Crystal, Symmetry, Case, Theory, Remark, Energy of substitution [eV]
orthorhombic Y-Ni-In compound YNiIn2, "Cmcm, #63", "Zn_Ni, 1 of 8 replaced", PBEsol, -, 0.42
α-AgGaO2, "R-3m, #166", "Zr_Ga, 1 of 7 replaced", PBEsol, -, -2.73
tetragonal Pd-Au-Zn compound Pd9Au2Zn, "P4/mmm, #123", "Li_Pd (site 1 of 4), 1 of 18 replaced", PBEsol, -, -0.85
monoclinic Cd3Hg2Se5 (cadmium mercury selenide), "Cm, #8", "In_Cd (site 2 of 2), 1 of 9 replaced", HSE06, doubtful: it includes the strain energy of another functional's geometry, 0.71